Computed values

According to r²SCAN+rVV10, one H2O molecule in non-crystalline TiSi₂O₆ (site of lowest insertion energy in one supercell, nearest atom of the unperturbed glass 2.28 Å from its center, tightest contact H–O 1.63 Å, thermal motion neglected) (remark: a learned potential made the glass; bonds of the glass change) has a net Bader charge on the molecule of 0.05 e, a largest bond distance within the molecule of 0.996 Å, a Δr_max of the host atoms of 0.33 Å and a glass strain energy of 0.46 eV.

At the r²SCAN+rVV10 level, one triplet O2 molecule in non-crystalline Y₂O₃ (static structure, most stable location in one simulation box, center-to-nearest-atom distance in undisturbed glass: 2.32 Å, shortest O···O contact: 2.40 Å) (remark: a learned potential made the glass; bonds of the glass change; the search can miss sites where the gas takes an electron or reacts; the gas is partly an ion, which semilocal DFT favours; some of the gas's spin passes to the glass) shows a net Bader charge on the molecule of -0.60 e, a guest-to-free-molecule spin moment ratio of 0.69, a guest molecule bond length of 1.295 Å, a Δr_max of the host atoms of 0.61 Å and a glass strain energy of 0.51 eV.